clean Si(001)-(2×1) apart from the reaction site, reaction SiH3* → SiH2* + H* (decomposition of an adsorbed fragment; the group's H moves to a surface Si atom that is three or more bonds from its site, and its Si atom bonds to a surface Si atom that is two bonds from its site) at the two atoms of one dimer (Ge-SiH3 and Ge-H), 2.36 nm² surface cell by r2SCAN+rVV10 (remark: a bare dimer is flat rather than buckled in some state) → length of the new H-Si bond in the product 1.49 Å, length of the new Si-Si bond in the product 2.40 Å
the reaction TaBr5(g) + 9/2 SiH4(g) → TaSi2(s) + 5/2 SiBr2(g) + 9 H2(g) by rev-vdW-DF2 (remark: this method missed its lab check, putting depositions too far uphill) → electronic reaction energy 1.58 eV, reaction free energy with each gas at 1 bar (200 °C) -2.23 eV, reaction free energy with each gas at 1 bar (300 °C) -2.94 eV, reaction free energy with each gas at 1 bar (400 °C) -3.67 eV
sulfur substituting for aluminum at the Σ5 (310)[001] symmetric tilt grain boundary in θ-CuAl2, replacing aluminum 3.2 Å from the grain-boundary plane, one solute atom for every 0.91 nm² by r2SCAN (remark: not checked against measurements; the solute relaxes over 1 Å off that site) → segregation energy from a substitutional site in bulk CuAl2 (negative if bound) -0.14 eV
a-SiO2 (4.1 OH/nm²), reaction [C2H2N3]* + Mo(CO)6 → [C2H2N3]Mo(CO)5* + CO at a full inhibitor layer of 1,2,4-triazole (bound by triazole + OH* → C2H2N3* + H2O; 3.4 per nm²), 1.45 nm² supercell by r2SCAN+rVV10 (remark: an unconfirmed saddle; one patch of a glass that a learned potential made; the slab has a lower form) → Bader charge of the reacting N atom at the transition state -1.22 e, Bader charge of the reacting Mo atom at the transition state 1.45 e, Bader charge of the reacting C atom at the transition state 1.11 e
CH3CH adsorbed on the Si-terminated Mo5Si3(110) surface by rev-vdW-DF2 (remark: this method missed its lab check) → formation energy (against CH4(g) and H2(g)) 1.18 eV
amorphous In-Ga-Zn-O (In:Ga:Zn = 2:1:1), O atom (bonded to 4 In; 2.78 Å from the defect) at interstitial H (charge +1; as a hydroxyl; nearest metals Zn at 2.5 Å, In at 2.7 Å, In at 2.8 Å, In at 3.2 Å and In at 3.2 Å) by HSE06 on r2SCAN geometries (remark: such values missed their lab check; a learned potential made the glass) → quadrupole coupling C_Q of ¹⁷O -2.22 MHz
otherwise clean silicon(001)-2×1, strained by −3.0% in-plane, reaction SiH2Cl* → SiHCl* + H* (decomposition of an adsorbed fragment; the group's H moves to a surface Si atom that is two bonds from its site, and its Si atom bonds to a surface Si atom that is two bonds from its site) at the two atoms of one dimer (Si-SiH2Cl and Si-Cl), 2.22 nm² surface cell by RPBE//r2SCAN+rVV10 (remark: not checked against measurements; a state with two lone dangling bonds may have a lower, spin-polarized form) → reaction energy -0.44 eV
gaseous TaO2Br, name: bromodioxotantalum by ωB97M-V without VV10//ωB97X-D3(BJ) (remark: not checked against measurements) → mean static electronic polarizability 9.35 Å³
migration of the Cl atom deeper into RuAl at its Al-terminated (100) surface, 1.4 Cl/nm², most stable site at depth ≤ 2.15 Å → most stable site at 2.15–4.3 Å depth by BEEF-vdW on rescaled rev-vdW-DF2 geometries (remark: not checked against measurements; a host atom moved far off its site; the saddle leads to a state with a displaced host atom) → overall barrier (without zero-point energy) 1.35 eV
N_O in a-InGaZnO4 (cooling rate 3 K/ps), O site, first coordination shell in the undefected structure: 2 Ga (1.84, 1.86 Å) + 1 In (2.20 Å) by DD-PBE0 (remark: a learned potential made the glass; not checked against measurements, and a related check on crystals missed; one site in one model) → reaction energy of filling the O vacancy (negative if favourable) (from ½N2, charge 0 when empty and -1 when filled, Fermi level at the conduction band minimum) -1.23 eV, reaction energy of filling the O vacancy (negative if favourable) (from ½N2, charge +2 when empty and -1 when filled, Fermi level at the conduction band minimum) -3.90 eV
NiCl2(10-14) facet, top Ni atom (originally bonded to 5 Cl) carrying 2 CNCH3, 1.44 nm² surface cell by r2SCAN+rVV10 → Bader charge of the Ni atom 1.12 e, total Bader charge of the ligands 0.22 e, outward displacement of the Ni atom 0.30 Å, length of the Ni atom's shortest bond to the surface 2.37 Å, number of the Ni atom's remaining bonds to the surface 4
gas-phase reaction Se(OEt)2 → Se(OH)(OEt) + C2H4 by transition-state theory on ωB97M(2)//PBE0-D3(BJ) (remark: not checked against measurements) → log10 of the high-pressure rate constant in s⁻¹ (200 °C) -13.9, log10 of the high-pressure rate constant in s⁻¹ (300 °C) -9.0, log10 of the high-pressure rate constant in s⁻¹ (400 °C) -5.5
amorphous In-Ga-Zn oxide (In:Ga:Zn = 4:1:1), In atom (bonded to 5 O; 3.85 Å from the defect) at an O vacancy (charge +2; the missing O was bonded to 3 In and 1 Ga; nearest metals Ga at 2.1 Å, In at 2.5 Å, In at 2.5 Å, In at 2.6 Å and Zn at 2.8 Å) by LAK on r2SCAN geometries (remark: such values missed their lab check, which had only other elements; a learned potential made the glass; the sign means little, as η is near 1) → quadrupole coupling C_Q of ¹¹⁵In -370 MHz
the gas-phase ligand exchange NbBr5 + AlH3 → NbHBr4 + AlH2Br by PW6B95-D3(BJ)//ωB97X-D3(BJ) (remark: not checked against measurements) → transition-state enthalpy at 298 K (relative to the separated reactants, singlet path, step 2 of 2) -116.7 kJ/mol
zinc-blende ZnSe (space group F-43m), W on Zn's site by DD-RSH-CAM → highest stable charge 2 e
rutile SnO2 (space group P42/mnm), Au on Sn's site, charge +1, no free-carrier scattering, 1e20 defects/cm³, averaged over directions by HSE06 (partly with r2SCAN force constants) + T-matrix and Boltzmann transport (remark: the same calculation in r2SCAN missed its lab check on dopants that give free carriers; the defect's scattering is probably a little low) → lattice thermal conductivity at 300 K (free paths limited by boundaries to 20 nm) 11.1 W/(m K), lattice thermal conductivity at 300 K (free paths limited by boundaries to 100 nm) 20.5 W/(m K), lattice thermal conductivity at 300 K (free paths limited by boundaries to 1000 nm) 32.1 W/(m K)
fluorinated bixbyite Y2O3(111), with 3.1 F per nm², reaction Y* + 3 F* + 2 HCl(g) → Y vacancy + YFCl2(g) + 2 HF(g) at a top Y atom (originally bonded to 3 O and 3 F), 1.94 nm² cell by HSE06-D3(BJ)//r2SCAN+rVV10 (remark: r2SCAN+rVV10 missed its lab check on which materials etch) → overall reaction energy per atom removed 8.47 eV
amorphous In-Ga-Zn-O (In:Ga:Zn = 1:1:2), Ga atom (with a share of the trapped electrons; neighbours O at 1.86, 1.93 and 1.99 Å; nearest metal Zn at 2.39 Å; 4.5 Å from the defect) at an O vacancy holding one H (charge -1; as H on metal; the missing O was bonded to 1 Ga and 2 Zn; nearest metals Zn at 1.6 Å, Zn at 1.9 Å, Ga at 2.0 Å, Zn at 2.9 Å and Ga at 3.3 Å) by LAK ΔSCF on r2SCAN geometries (remark: not checked against measurements; a learned potential made the glass; it may ionize in a larger cell; metals trap two of the electrons, and in HSE06 such forms are almost never as stable as charge +1; without the cell's charged background, about 0.2 eV higher per unit of positive charge) → core-level Ga 2p binding-energy shift (relative to its element's mean in the defect-free film) -0.78 eV
gas-phase reaction BMe2(CH2Ph) → BMe2 + CH2Ph by a collision-limit estimate on r2SCAN-D4//PBE0-D3(BJ) (remark: not checked against measurements) → log10 of an upper bound on the high-pressure rate constant in s⁻¹ (200 °C) -18.3, log10 of an upper bound on the high-pressure rate constant in s⁻¹ (300 °C) -11.6, log10 of an upper bound on the high-pressure rate constant in s⁻¹ (400 °C) -6.9
amorphous In-Ga-Zn-O (In:Ga:Zn = 1:2:1), In atom (neighbours O at 2.06, 2.07, 2.17 and 2.29 Å; H at 1.77 Å; nearest metal Ga at 3.07 Å; 1.77 Å from the defect) at an O vacancy holding two H (charge 0; as two H on metals; the missing O was bonded to 3 In; nearest metals In at 2.1 Å, In at 2.1 Å, In at 2.1 Å, Ga at 3.2 Å and Zn at 3.7 Å) by LAK ΔSCF on r2SCAN geometries (remark: not checked against measurements; a learned potential made the glass) → core-level In 3d binding-energy shift (relative to its element's mean in the defect-free film) 0.12 eV
Al dopant on the Ti sublattice at the (100)-plane 180° domain wall in tetragonal PbTiO3, film lattice parameters a and b pinned to SrTiO3, defect charge -1, on site (0.5, 0.5, 0.5) of the non-polar prototype cell, one defect in every 65 Å² of wall plane by r2SCAN+rVV10 (remark: not checked against measurements; uncorrected for its images' field, which can attract the wall) → binding energy to the wall (positive if they attract) 0.121 eV, size of its energy difference between the two domains 0.001 eV
gas-phase dissociative ionization e⁻ + MnCp(OH) → Mn(OH) + Cp⁺ + 2 e⁻ by r2SCAN-D4//ωB97X-D3(BJ) (remark: not checked against measurements) → thermochemical threshold energy at 0 K 11.29 eV
Si dangling bond (backed by two Ge and one O) with added F near the interface of HfO2/SiO2 on Si0.75Ge0.25(001) strained to Si, in Si0.75Ge0.25, 0.4 Å from interface 4 (lower (001) face of Si0.75Ge0.25, against SiO2) by HISS (remark: one site in one model; the site was built around H, so may be tight; a lower structure may be missing; not checked against measurements) → passivation reaction energy (negative if exothermic) exchanging atoms with F2 molecules (Fermi level at mid-gap of Si0.75Ge0.25) -5.72 eV, passivation reaction energy (negative if exothermic) from HF, releasing 1/2 H2 (Fermi level at mid-gap of Si0.75Ge0.25) -2.68 eV
perovskite-type SrTiO3, (111) film clamped to the lattice of SrMoO3, space group Cc, pseudocubic axes a ≤ b ≤ c by PBEsol (remark: not checked against measurements; functionals give different space groups) → lattice constant a 3.918 Å, lattice constant b 3.922 Å, lattice constant c 3.922 Å, volume per formula unit 60.24 Å³, mean bond angle at the anions that join octahedra 170.4 degrees, largest deviation of a cell angle from 90° 0.9 degrees
o-HfO2 (Pca2₁, polar), (101) film, ε_xx = ε_yy = -2%, lowest unconstrained switching pathway found, 32 f.u. switched by PBEsol (remark: not checked against measurements; the saddle is unconfirmed; its saddle is one of uniform reversal) → switching barrier 42.2 meV per formula unit
capture of a free electron by vapor-phase ZrO(OH) with dissociation to ZrO⁻ + OH by r2SCAN-D4//ωB97X-D3(BJ) (remark: not checked against measurements) → thermochemical threshold energy at 0 K 4.09 eV
Si–H oxidation reaction of SiHF2-H with the HO2⁻ ion in aqueous solution, stepwise oxidation mechanism, 3 additional explicit waters, etchant concentration 1 mol/L by LC-ωPBE-D3(BJ)/SMD//B3LYP-D4 (remark: this method missed its lab check) → Gibbs energy of the reactant complex relative to the separated reactants (25 °C) 21.9 kJ/mol, Gibbs energy of the first intermediate relative to the separated reactants (adduct, 25 °C) -54.5 kJ/mol, Gibbs energy of the second intermediate relative to the separated reactants (adduct, 25 °C) 9.5 kJ/mol, Gibbs energy of the third transition state relative to the separated reactants (Si-O forms and Si-O breaks, 25 °C) 27.7 kJ/mol, Gibbs energy of the third intermediate relative to the separated reactants (adduct, 25 °C) 4.8 kJ/mol, Gibbs energy of the fourth transition state relative to the separated reactants (4 H transfers, 25 °C) 16.6 kJ/mol
H-transfer step from adsorbed NH2NH to the W(110) surface, NH2NH* → NH2N* + H* by RPBE//rev-vdW-DF2 (remark: not checked against measurements) → reaction energy (each species adsorbed separately) -0.63 eV
oxygen vacancy (V_O) close to the interface between amorphous Al2O3 and amorphous InGaZn4O7, 0.4 Å from interface 2 in a-Al2O3, coordinated by 2 Al and 1 In by HISS (remark: one site in one model; a metastable level in HSE06; the same calculation in HSE06 missed its lab check) → transition level above valence band of amorphous InGaZn4O7 (+1/0) 2.75 eV
a-In-Zn-O (cation ratio In:Zn = 1:3), O atom (of those within 4 Å) whose 1s level changes most at an O vacancy (charge +2) by LAK with a full core hole on r2SCAN geometries (remark: such values missed their lab check; a learned potential made the glass; some sites include a lasting rearrangement of the glass) → centroid of the O K-edge absorption (over 528 to 548 eV, with 1 eV broadening, calibrated to ZnO's measured peak, mean over the 6 sites where it's bonded to 1 In and 3 Zn) 538.51 eV, centroid of the O K-edge absorption (over 528 to 548 eV, with 1 eV broadening, calibrated to ZnO's measured peak, mean over the 3 sites where it's bonded to 4 Zn) 538.45 eV, shift of the onset of the O K-edge absorption (relative to the same atom without the defect, mean over 16 sites) -0.29 eV, shift of the onset of the O K-edge absorption (relative to the same atom without the defect, lowest of 16 sites) -1.20 eV, shift of the onset of the O K-edge absorption (relative to the same atom without the defect, highest of 16 sites) 0.44 eV, scatter (1σ) of the shift of the onset of the O K-edge absorption (over 16 sites) 0.43 eV
gas-phase reaction GaMe2(OEt) → GaMe2(OH) + C2H4 by transition-state theory on ωB97M(2)//PBE0-D3(BJ) (remark: not checked against measurements) → log10 of the high-pressure rate constant in s⁻¹ (200 °C) -15.6, log10 of the high-pressure rate constant in s⁻¹ (300 °C) -10.4, log10 of the high-pressure rate constant in s⁻¹ (400 °C) -6.8
the product complex of the gas-phase oxygen transfer RhCl(CO) + N2O → RhOCl(CO) + N2, triplet by ωB97M-V//ωB97X-D3(BJ) (remark: not checked against measurements) → enthalpy at 298 K relative to the separated reactants -163.7 kJ/mol